Computed values

r²SCAN+rVV10 predicts that the (10-12) surface of Ca3Mg2Te5 in P63/mmc has a surface energy of 0.7 J/m2.
DFT (r2SCAN) gives the (1-12) surface of Zr6RuO in P-1 a surface energy of 1.7 J/m2.
DFT (r2SCAN) gives the (301) surface of Ca9As2S6 in Pnma (remark: may be polar) a surface energy of 0.8 J/m2.
DFT (r2SCAN) gives the (001) tetragonal strontium hafnate surface in I4/mcm a surface energy of 1.3 J/m2.
DFT (r2SCAN) gives the (11-21) surface of Y6In2HfN9 in P-31m a surface energy of 1.3 J/m2.
DFT (r2SCAN) gives the (210) Ba2 Hf1 O6 Zr1 surface in Fm$\bar{3}$m a surface energy of 1.5 J/m2.
r²SCAN+U+rVV10 predicts that the (213) Cd1 Cu2 O4 surface in I4$_1$/a (remark: may be polar) has a surface energy of 1.7 J/m2.
DFT (r2SCAN) gives the (100) surface of LaSc2O4 in Cmcm a surface energy of 1.2 J/m2.
r²SCAN+rVV10 predicts that the (107) Hf1 Se1 surface in I4$_1$md has a surface energy of 1.8 J/m2.
DFT-PBEsol predicts that the (102) surface of MgPt4Sn7 in I-42m has a surface energy of 0.9 J/m2.
r²SCAN+rVV10 predicts that the (010) surface of CsLaZnTe3 in Cmcm has a surface energy of 0.3 J/m2.
r²SCAN+rVV10 predicts that the (110) O12 Sr3 Te2 Zn3 surface in Ia$\bar{3}$d (remark: may be polar) has a surface energy of 1.4 J/m2.